Relaxed structures from a DFT study of the reaction O-Ni(dmamp)* + H2O → O-Ni(OH)* + Hdmamp (co-reactant's ligand exchange; following O-H* + Ni(dmamp)2 → O-Ni(dmamp)* + Hdmamp; the grafted Ni is bonded to one O and one OH of the surface; dmamp = 1-dimethylamino-2-methyl-2-propoxo) on α-cristobalite SiO2(101) with 4.9 single silanols per nm²

They can include metastable forms and reference structures, such as a clean host or a free molecule. Learned potentials proposed many of the starting structures, and made any amorphous part.

A slab (H16NiO65Si32), relaxed in r2SCAN+rVV10 with the first 40 atoms held:
114
Lattice="12.8567 0 0 -2.0524 12.6918 0 0 0 27.5" pbc="T T F"
H 7.08 2.814 6
H 3.353 5.987 6
H -0.375 9.16 6
H 8.755 12.333 6
H 1.73 0.184 6.474
H 10.859 3.357 6.474
H 7.132 6.53 6.474
H 3.405 9.703 6.474
O 5.86 1.102 7.332
O 2.133 4.275 7.332
O 11.262 7.448 7.332
O 7.535 10.621 7.332
Si 6.589 2.542 7.355
Si 2.862 5.715 7.355
Si -0.866 8.888 7.355
Si 8.264 12.061 7.355
Si 2.254 0.294 7.843
O 9.266 0.518 7.774
Si 11.383 3.467 7.843
O 5.539 3.691 7.774
Si 7.656 6.64 7.843
O 1.812 6.864 7.774
Si 3.929 9.813 7.843
O 10.942 10.037 7.774
O 0 2.816 7.898
O 9.129 5.989 7.898
O 5.402 9.162 7.898
O 1.675 12.335 7.898
Si 5.232 0.017 8.345
O 2.383 1.84 8.29
Si 1.505 3.19 8.345
O 11.512 5.013 8.29
Si 10.634 6.363 8.345
O 7.785 8.186 8.29
Si 6.907 9.536 8.345
O 4.058 11.358 8.29
O 7.806 2.577 8.414
O 4.078 5.75 8.414
O 0.351 8.923 8.414
O 9.48 12.096 8.414
Si 9.103 1.72 8.85
Si 5.382 4.899 8.836
Si 1.647 8.058 8.844
O 10.408 2.672 8.864
O 6.681 5.854 8.861
O 2.948 9.017 8.863
Si 10.784 11.237 8.866
O -0.778 12.202 8.858
O 5.283 0.631 9.847
O 10.657 7.011 9.822
O 6.881 10.21 9.814
O 1.505 3.786 9.851
O 8.868 1.17 10.346
O 5.211 4.313 10.324
O 1.448 7.367 10.29
O 10.649 10.679 10.379
Si 4.5 0.448 11.239
O 9.172 5.378 11.232
O 1.586 11.78 11.208
O -0.041 2.197 11.296
Si 0.807 3.572 11.288
Si 9.969 6.789 11.258
O 5.383 8.643 11.277
Si 6.211 10.032 11.271
O 3.612 1.776 11.507
O -0.177 4.815 11.607
O 8.963 8.005 11.582
O 5.214 11.268 11.606
Si 5.688 4.633 11.833
Si 1.937 7.684 11.799
Si 9.317 1.391 11.884
Si 11.076 10.899 11.938
O 2.027 9.269 11.965
O 10.756 0.71 12.122
O 7.12 3.963 12.143
O 5.839 6.207 12.12
O 3.397 7.067 12.089
O 9.507 2.959 12.251
O -0.314 10.324 12.278
O -1.752 12.471 12.31
Si 12.293 1.129 12.416
O 1.954 3.565 12.446
Si 8.67 4.335 12.37
O 11.123 6.768 12.397
Si 4.923 7.523 12.358
O 7.404 10.015 12.36
Si 1.281 10.644 12.37
O 5.535 0.382 12.528
Si 3.388 2.873 12.681
Si -0.373 5.962 12.731
Si 8.707 9.129 12.73
O 8.18 0.728 12.825
O 4.572 3.95 12.777
O 0.881 6.971 12.809
O 9.994 10.099 12.841
Si 4.945 12.321 12.814
O 8.883 5.022 13.835
O 1.914 11.08 13.772
O 12.516 1.757 13.894
O 5.063 8.08 13.868
Ni 3.926 0.181 14.046
O 3.449 2.107 14.141
H 12.248 2.666 14.058
O 8.338 8.394 14.133
H 9.759 4.938 14.227
O -0.596 5.197 14.162
H 5.944 8.305 14.192
H 8.637 7.488 14.257
O 4.836 11.632 14.262
H 4.037 11.1 14.396
H 2.626 1.858 14.614
H -0.099 5.513 14.92
O 2.589 0.123 15.207
H 0.214 11.91 15.27

A slab (H16NiO65Si32, net moment 2 μB), relaxed in r2SCAN+rVV10 with the first 40 atoms held:
114
Lattice="12.8567 0 0 -2.0524 12.6918 0 0 0 27.5" pbc="T T F"
H 7.08 2.814 6
H 3.353 5.987 6
H -0.375 9.16 6
H 8.755 12.333 6
H 1.73 0.184 6.474
H 10.859 3.357 6.474
H 7.132 6.53 6.474
H 3.405 9.703 6.474
O 5.86 1.102 7.332
O 2.133 4.275 7.332
O 11.262 7.448 7.332
O 7.535 10.621 7.332
Si 6.589 2.542 7.355
Si 2.862 5.715 7.355
Si -0.866 8.888 7.355
Si 8.264 12.061 7.355
Si 2.254 0.294 7.843
O 9.266 0.518 7.774
Si 11.383 3.467 7.843
O 5.539 3.691 7.774
Si 7.656 6.64 7.843
O 1.812 6.864 7.774
Si 3.929 9.813 7.843
O 10.942 10.037 7.774
O 0 2.816 7.898
O 9.129 5.989 7.898
O 5.402 9.162 7.898
O 1.675 12.335 7.898
Si 5.232 0.017 8.345
O 2.383 1.84 8.29
Si 1.505 3.19 8.345
O 11.512 5.013 8.29
Si 10.634 6.363 8.345
O 7.785 8.186 8.29
Si 6.907 9.536 8.345
O 4.058 11.358 8.29
O 7.806 2.577 8.414
O 4.078 5.75 8.414
O 0.351 8.923 8.414
O 9.48 12.096 8.414
Si 9.103 1.72 8.848
Si 5.379 4.893 8.847
O 10.41 2.671 8.865
O 6.682 5.847 8.865
Si 1.65 8.068 8.855
O 2.956 9.017 8.863
Si 10.775 11.238 8.854
O -0.775 12.19 8.865
O 5.272 0.64 9.832
O 1.537 3.799 9.843
O 10.685 6.994 9.828
O 6.928 10.173 9.826
O 8.876 1.16 10.343
O 5.187 4.313 10.342
O 10.537 10.676 10.348
O 1.459 7.509 10.361
O 9.274 5.263 11.202
O 1.808 11.624 11.242
Si 4.647 0.34 11.287
O 0.148 2.09 11.287
Si 0.913 3.513 11.298
Si 10.032 6.693 11.266
O 5.533 8.482 11.26
Si 6.303 9.907 11.287
O 3.62 1.545 11.643
O 8.993 7.866 11.632
O -0.125 4.697 11.666
O 5.283 11.097 11.662
Si 9.425 1.313 11.856
Si 5.715 4.511 11.859
Si 1.971 7.702 11.888
Si 11.08 10.803 11.869
O 10.891 0.656 11.968
O -0.3 10.174 11.961
O 7.184 3.875 12.052
O 3.439 7.062 12.078
O 9.579 2.871 12.288
Si 8.725 4.24 12.336
O 5.828 6.066 12.262
O 2.067 9.244 12.337
O -1.665 12.349 12.343
O 5.808 0.37 12.407
Si 12.407 1.036 12.374
O 2.088 3.535 12.417
O 11.193 6.68 12.397
Si 4.979 7.44 12.374
O 7.493 9.906 12.38
Si 1.204 10.621 12.382
Si 3.436 2.705 12.737
O 8.403 0.556 12.842
O 4.681 3.721 12.823
Si -0.314 5.871 12.76
O 0.941 6.875 12.838
Si 8.783 9.013 12.761
O 10.078 9.976 12.837
Si 5.092 12.235 12.807
O 8.885 4.961 13.796
O 1.285 11.312 13.814
O 12.553 1.642 13.87
O 5.107 8.084 13.858
H 12.344 2.566 14.034
O 3.283 1.923 14.176
H 9.732 4.831 14.236
O -0.54 5.122 14.201
H 5.996 8.255 14.193
O 8.444 8.299 14.185
H 8.656 7.361 14.253
O 4.978 11.597 14.285
H 4.355 10.875 14.408
Ni 2.894 -0.001 14.851
H 2.896 2.337 14.965
H -0.115 5.505 14.971
O 2.301 0.96 16.228
H 1.919 0.506 16.982

A slab (H16NiO65Si32, net moment 2 μB), relaxed in r2SCAN+rVV10 with the first 40 atoms held:
114
Lattice="12.8567 0 0 -2.0524 12.6918 0 0 0 27.5" pbc="T T F"
H 7.08 2.814 6
H 3.353 5.987 6
H -0.375 9.16 6
H 8.755 12.333 6
H 1.73 0.184 6.474
H 10.859 3.357 6.474
H 7.132 6.53 6.474
H 3.405 9.703 6.474
O 5.86 1.102 7.332
O 2.133 4.275 7.332
O 11.262 7.448 7.332
O 7.535 10.621 7.332
Si 6.589 2.542 7.355
Si 2.862 5.715 7.355
Si -0.866 8.888 7.355
Si 8.264 12.061 7.355
Si 2.254 0.294 7.843
O 9.266 0.518 7.774
Si 11.383 3.467 7.843
O 5.539 3.691 7.774
Si 7.656 6.64 7.843
O 1.812 6.864 7.774
Si 3.929 9.813 7.843
O 10.942 10.037 7.774
O 0 2.816 7.898
O 9.129 5.989 7.898
O 5.402 9.162 7.898
O 1.675 12.335 7.898
Si 5.232 0.017 8.345
O 2.383 1.84 8.29
Si 1.505 3.19 8.345
O 11.512 5.013 8.29
Si 10.634 6.363 8.345
O 7.785 8.186 8.29
Si 6.907 9.536 8.345
O 4.058 11.358 8.29
O 7.806 2.577 8.414
O 4.078 5.75 8.414
O 0.351 8.923 8.414
O 9.48 12.096 8.414
Si 9.103 1.72 8.849
Si 5.379 4.893 8.847
O 10.41 2.671 8.865
O 6.682 5.847 8.865
Si 1.65 8.067 8.855
O 2.956 9.017 8.863
Si 10.775 11.237 8.855
O -0.775 12.19 8.865
O 5.272 0.64 9.832
O 1.536 3.799 9.843
O 10.685 6.994 9.828
O 6.928 10.174 9.826
O 8.876 1.161 10.344
O 5.186 4.313 10.342
O 10.537 10.675 10.349
O 1.46 7.507 10.361
O 9.275 5.263 11.202
O 1.807 11.625 11.242
Si 4.647 0.34 11.287
O 0.149 2.09 11.288
Si 0.913 3.512 11.299
Si 10.033 6.693 11.266
O 5.534 8.481 11.258
Si 6.303 9.907 11.286
O 3.62 1.546 11.642
O 8.993 7.865 11.632
O -0.125 4.697 11.667
O 5.282 11.095 11.663
Si 9.425 1.313 11.857
Si 5.714 4.511 11.858
Si 1.971 7.702 11.887
Si 11.081 10.802 11.87
O 10.891 0.657 11.969
O 7.184 3.875 12.049
O -0.299 10.174 11.962
O 3.44 7.062 12.078
O 9.578 2.87 12.291
Si 8.724 4.24 12.336
O 5.829 6.067 12.262
O 2.068 9.244 12.334
O -1.666 12.348 12.344
O 5.808 0.37 12.407
Si 12.408 1.035 12.376
O 2.089 3.536 12.417
O 11.194 6.68 12.397
Si 4.979 7.44 12.373
O 7.493 9.905 12.379
Si 1.205 10.62 12.383
Si 3.437 2.705 12.737
O 8.403 0.554 12.841
O 4.682 3.722 12.823
Si -0.313 5.871 12.761
O 0.942 6.876 12.838
Si 8.783 9.012 12.761
O 10.078 9.975 12.836
Si 5.092 12.234 12.807
O 8.881 4.963 13.795
O 1.289 11.309 13.815
O 12.554 1.641 13.872
O 5.109 8.087 13.856
H 12.343 2.565 14.035
O 3.285 1.92 14.174
H 9.722 4.824 14.243
O -0.538 5.123 14.202
H 5.999 8.252 14.191
O 8.442 8.298 14.184
H 8.656 7.36 14.253
O 4.976 11.596 14.285
H 4.365 10.864 14.404
Ni 0.872 12.687 14.863
H 2.928 2.339 14.973
H -0.113 5.507 14.971
O 2.376 0.954 16.26
H 2.026 0.497 17.027

A slab (H16NiO65Si32, net moment 2 μB), relaxed in r2SCAN+rVV10 with the first 40 atoms held:
114
Lattice="12.8567 0 0 -2.0524 12.6918 0 0 0 27.5" pbc="T T F"
H 7.08 2.814 6
H 3.353 5.987 6
H -0.375 9.16 6
H 8.755 12.333 6
H 1.73 0.184 6.474
H 10.859 3.357 6.474
H 7.132 6.53 6.474
H 3.405 9.703 6.474
O 5.86 1.102 7.332
O 2.133 4.275 7.332
O 11.262 7.448 7.332
O 7.535 10.621 7.332
Si 6.589 2.542 7.355
Si 2.862 5.715 7.355
Si -0.866 8.888 7.355
Si 8.264 12.061 7.355
Si 2.254 0.294 7.843
O 9.266 0.518 7.774
Si 11.383 3.467 7.843
O 5.539 3.691 7.774
Si 7.656 6.64 7.843
O 1.812 6.864 7.774
Si 3.929 9.813 7.843
O 10.942 10.037 7.774
O 0 2.816 7.898
O 9.129 5.989 7.898
O 5.402 9.162 7.898
O 1.675 12.335 7.898
Si 5.232 0.017 8.345
O 2.383 1.84 8.29
Si 1.505 3.19 8.345
O 11.512 5.013 8.29
Si 10.634 6.363 8.345
O 7.785 8.186 8.29
Si 6.907 9.536 8.345
O 4.058 11.358 8.29
O 7.806 2.577 8.414
O 4.078 5.75 8.414
O 0.351 8.923 8.414
O 9.48 12.096 8.414
Si 9.104 1.719 8.848
Si 5.379 4.894 8.849
O 10.409 2.672 8.865
O 6.681 5.848 8.865
Si 1.648 8.065 8.86
O 2.955 9.016 8.864
Si 10.776 11.24 8.854
O -0.772 12.188 8.865
O 5.263 0.638 9.835
O 1.557 3.81 9.832
O 10.678 7.002 9.824
O 6.922 10.165 9.83
O 8.884 1.149 10.34
O 5.198 4.312 10.347
O 1.446 7.507 10.365
O 10.533 10.707 10.359
O 0.146 2.079 11.218
O 9.25 5.296 11.206
O 1.835 11.584 11.236
Si 4.651 0.315 11.29
Si 0.895 3.51 11.266
Si 10.026 6.717 11.266
O 5.511 8.48 11.267
Si 6.288 9.903 11.288
O -0.141 4.693 11.611
O 9 7.906 11.626
O 3.595 1.493 11.67
O 5.273 11.1 11.658
Si 9.422 1.33 11.855
Si 5.708 4.512 11.87
Si 1.929 7.661 11.907
Si 11.065 10.842 11.882
O 10.891 0.684 11.996
O -0.318 10.206 11.978
O 7.18 3.899 12.098
O 3.413 7.053 12.087
O 9.568 2.891 12.254
Si 8.728 4.265 12.35
O 5.793 6.065 12.282
O 5.806 0.368 12.413
Si 12.408 1.087 12.366
O 2.07 3.525 12.391
O 11.188 6.704 12.391
Si 4.948 7.442 12.382
O 2.017 9.203 12.374
O 7.472 9.91 12.388
Si 1.202 10.602 12.379
O -1.666 12.387 12.374
Si 3.413 2.697 12.712
O 8.399 0.568 12.837
O 4.67 3.69 12.813
Si -0.363 5.821 12.755
O 0.912 6.808 12.839
Si 8.776 9.037 12.766
O 10.055 10.024 12.847
Si 5.098 12.238 12.806
O 12.537 1.878 13.774
O 8.933 4.967 13.809
O 1.311 11.335 13.799
O 5.08 8.099 13.861
O 3.198 1.951 14.189
H -0.493 4.118 14.186
H 9.829 4.92 14.169
O -0.693 5.064 14.161
H 5.971 8.246 14.199
O 8.444 8.322 14.189
H 8.712 7.402 14.29
O 4.993 11.597 14.284
H 4.412 10.84 14.4
H 0.223 1.472 14.504
Ni 2.632 0.022 14.638
H 2.719 2.452 14.862
O 1.298 0.824 15.567
H 0.821 0.267 16.187

A slab (H16NiO65Si32), relaxed in r2SCAN+rVV10 with the first 40 atoms held:
114
Lattice="12.8567 0 0 -2.0524 12.6918 0 0 0 27.5" pbc="T T F"
H 7.08 2.814 6
H 3.353 5.987 6
H -0.375 9.16 6
H 8.755 12.333 6
H 1.73 0.184 6.474
H 10.859 3.357 6.474
H 7.132 6.53 6.474
H 3.405 9.703 6.474
O 5.86 1.102 7.332
O 2.133 4.275 7.332
O 11.262 7.448 7.332
O 7.535 10.621 7.332
Si 6.589 2.542 7.355
Si 2.862 5.715 7.355
Si -0.866 8.888 7.355
Si 8.264 12.061 7.355
Si 2.254 0.294 7.843
O 9.266 0.518 7.774
Si 11.383 3.467 7.843
O 5.539 3.691 7.774
Si 7.656 6.64 7.843
O 1.812 6.864 7.774
Si 3.929 9.813 7.843
O 10.942 10.037 7.774
O 0 2.816 7.898
O 9.129 5.989 7.898
O 5.402 9.162 7.898
O 1.675 12.335 7.898
Si 5.232 0.017 8.345
O 2.383 1.84 8.29
Si 1.505 3.19 8.345
O 11.512 5.013 8.29
Si 10.634 6.363 8.345
O 7.785 8.186 8.29
Si 6.907 9.536 8.345
O 4.058 11.358 8.29
O 7.806 2.577 8.414
O 4.078 5.75 8.414
O 0.351 8.923 8.414
O 9.48 12.096 8.414
Si 5.381 4.897 8.842
Si 10.779 11.238 8.848
Si 9.102 1.717 8.852
O 10.408 2.669 8.865
O 6.681 5.852 8.864
Si 1.648 8.064 8.85
O 2.95 9.02 8.865
O -0.774 12.192 8.865
O 5.214 0.635 9.843
O 1.564 3.811 9.835
O 10.653 7.007 9.825
O 6.961 10.178 9.82
O 8.872 1.138 10.341
O 5.21 4.324 10.34
O 1.446 7.469 10.339
O 10.582 10.653 10.339
O 0.121 2.141 11.243
O 5.47 8.557 11.241
Si 4.633 0.41 11.331
Si 0.909 3.549 11.283
O 9.31 5.316 11.293
Si 10.047 6.757 11.298
Si 6.313 9.939 11.271
O 1.79 11.692 11.381
O -0.106 4.755 11.621
O 5.314 11.162 11.602
O 3.631 1.615 11.738
O 9.015 7.939 11.67
Si 9.442 1.312 11.848
Si 5.76 4.568 11.841
O 10.91 0.657 11.949
Si 1.986 7.637 11.855
Si -1.753 10.843 11.857
O 3.464 7.01 12.012
O -0.285 10.188 12.036
O 7.207 3.901 12.056
O 9.584 2.871 12.241
O 5.888 6.131 12.215
O 2.117 9.205 12.24
O -1.604 12.404 12.249
Si 12.424 1.069 12.33
Si 4.984 7.463 12.333
O 5.841 0.446 12.402
O 2.063 3.559 12.426
Si 8.751 4.249 12.381
O 11.25 6.788 12.379
O 7.466 9.907 12.397
Si 1.243 10.552 12.394
Si 3.45 2.826 12.792
O 4.699 3.84 12.819
Si -0.323 5.887 12.761
O 0.974 6.857 12.845
Si 8.807 9.087 12.803
O 10.073 10.09 12.84
Si 5.101 12.263 12.768
O 8.442 0.538 12.861
O 12.544 1.736 13.801
O 5.205 8.035 13.838
O 8.859 4.854 13.879
O 1.48 11.046 13.932
H 5.043 8.968 14.017
H 9.74 5.045 14.225
O -0.665 5.172 14.181
O 4.841 11.503 14.186
O 3.351 2.279 14.34
H -0.381 4.257 14.291
O 8.671 8.47 14.288
H 0.247 1.219 14.419
H 7.897 7.93 14.469
H 3.915 11.474 14.45
H 4.104 2.536 14.878
Ni 0.422 11.684 15.113
O 1.595 0.438 15.232
H 2.203 1.205 15.152

A slab (H16NiO65Si32, net moment 2 μB), relaxed in r2SCAN+rVV10 with the first 40 atoms held:
114
Lattice="12.8567 0 0 -2.0524 12.6918 0 0 0 27.5" pbc="T T F"
H 7.08 2.814 6
H 3.353 5.987 6
H -0.375 9.16 6
H 8.755 12.333 6
H 1.73 0.184 6.474
H 10.859 3.357 6.474
H 7.132 6.53 6.474
H 3.405 9.703 6.474
O 5.86 1.102 7.332
O 2.133 4.275 7.332
O 11.262 7.448 7.332
O 7.535 10.621 7.332
Si 6.589 2.542 7.355
Si 2.862 5.715 7.355
Si -0.866 8.888 7.355
Si 8.264 12.061 7.355
Si 2.254 0.294 7.843
O 9.266 0.518 7.774
Si 11.383 3.467 7.843
O 5.539 3.691 7.774
Si 7.656 6.64 7.843
O 1.812 6.864 7.774
Si 3.929 9.813 7.843
O 10.942 10.037 7.774
O 0 2.816 7.898
O 9.129 5.989 7.898
O 5.402 9.162 7.898
O 1.675 12.335 7.898
Si 5.232 0.017 8.345
O 2.383 1.84 8.29
Si 1.505 3.19 8.345
O 11.512 5.013 8.29
Si 10.634 6.363 8.345
O 7.785 8.186 8.29
Si 6.907 9.536 8.345
O 4.058 11.358 8.29
O 7.806 2.577 8.414
O 4.078 5.75 8.414
O 0.351 8.923 8.414
O 9.48 12.096 8.414
Si 5.379 4.895 8.845
Si 9.099 1.716 8.851
O 10.408 2.667 8.866
O 6.681 5.848 8.866
Si 1.648 8.067 8.861
O 2.957 9.014 8.863
Si 10.778 11.242 8.852
O -0.771 12.192 8.865
O 5.281 0.657 9.821
O 1.567 3.782 9.849
O 10.648 6.99 9.832
O 6.943 10.162 9.829
O 8.852 1.128 10.334
O 5.186 4.318 10.342
O 1.44 7.533 10.373
O 10.56 10.711 10.359
O 0.096 2.084 11.217
O 1.875 11.567 11.197
Si 4.647 0.317 11.257
Si 0.897 3.486 11.284
O 9.288 5.281 11.282
Si 10.037 6.719 11.301
O 5.517 8.482 11.266
Si 6.316 9.893 11.286
O 3.571 1.484 11.61
O -0.092 4.701 11.641
O 5.288 11.088 11.636
O 9.01 7.902 11.683
Si 9.406 1.283 11.845
O 10.872 0.618 11.943
Si 5.721 4.503 11.856
Si 1.948 7.678 11.908
Si 11.097 10.853 11.878
O 3.43 7.053 12.046
O -0.279 10.236 11.994
O 7.183 3.866 12.051
O 9.556 2.839 12.249
Si 12.366 1.071 12.347
O 5.794 6.047 12.301
O 5.805 0.4 12.381
O 2.051 3.421 12.44
Si 8.726 4.221 12.376
O 11.235 6.72 12.386
Si 4.965 7.431 12.373
O 2.052 9.218 12.399
O 7.483 9.893 12.397
Si 1.245 10.625 12.383
O -1.645 12.405 12.371
Si 3.44 2.66 12.697
O 8.402 0.503 12.849
O 4.685 3.668 12.795
Si -0.327 5.837 12.777
Si 8.813 9.059 12.811
O 10.09 10.048 12.842
Si 5.065 12.221 12.772
O 0.948 6.828 12.856
O 12.428 1.845 13.766
O 1.391 11.431 13.76
O 8.821 4.834 13.871
O 5.215 8.017 13.868
H 5.019 8.941 14.054
O 3.391 1.906 14.194
H -0.508 4.141 14.205
O -0.643 5.098 14.189
H 9.691 5.055 14.221
O 4.788 11.508 14.21
O 8.667 8.447 14.296
H 3.851 11.44 14.43
Ni 2.458 0.059 14.505
H 0.054 1.392 14.503
H 7.868 7.947 14.488
H 4.183 2.058 14.722
O 1.213 0.778 15.566
H 1.473 1.626 15.944
